DFT results

* InSn₂Sb (indium tin antimonide) (space group #160): PET-OMAD-S (machine-learned potential) V/N 28.1 Å^3/atom